DFT results

Within r2SCAN+rVV10, one Se atom on free-standing monolayer 1H-WSe2 with two Se vacancies, one in each face and as close as they can be (remark: bonds of the sheet break open; only between two bound sites, not for getting free; assumes that the spin changes freely; leaving the opening costs more; changing places with one of the sheet's atoms may be far easier) is found to have a zero-point energy correction to the permeation barrier from the adsorption site of 0.00 eV. one O atom on free-standing graphene with a single C vacancy whose 3 rim atoms are replaced by N was studied in r2SCAN+rVV10 (remark: bonds of the sheet break open), where its zero-point energy correction to the permeation barrier from the adsorption site equals 0.02 eV. Within r2SCAN+rVV10, one B atom on a free-standing trigonal-prismatic (1H) MoS2 monolayer with one missing S in each face at the closest possible spacing (remark: bonds of the sheet break open; only between two bound sites, not for getting free; leaving the opening costs more) is found to have a zero-point energy correction to the permeation barrier from the adsorption site of -0.01 eV. a single fluorine atom on a suspended graphene membrane with one six-membered ring removed and the 6 pore-rim atoms replaced by oxygen was studied in r2SCAN+rVV10 (remark: an electronic state is unsure), where its zero-point energy correction to the permeation barrier from the adsorption site equals -0.05 eV. Within r2SCAN+rVV10, one H atom on a free-standing trigonal-prismatic (1H) WS2 monolayer with one missing S in each face at the closest possible spacing (remark: only between two bound sites, not for getting free; leaving the opening costs more) is found to have a zero-point energy correction to the permeation barrier from the adsorption site of 0.04 eV.